MoSi4Ti3 [Cmc21], point defect Ge_Si (site 3 of 3), 6.25% Ge doping / r2SCAN meta-GGA / density of states within about 0.4 eV of the Fermi level: 0.553 states/eV per atom
InSnI3 [C2/m], (110) surface, 8.6 Å film / GGA-PBEsol / surface energy: 0.1 J/m2
Cl3CrRb [P-1], neutral point defect Cl_i, supercell size: 30 atoms / HISS (remark: not the ground state) / net spin moment of the cell: 23 μB / largest spin moment on one atom: 3.609 μB
Cu2PdPt8 [C2/m] / r²SCAN+rVV10 / density of states within about 0.4 eV of the Fermi level: 1.088 states/eV per atom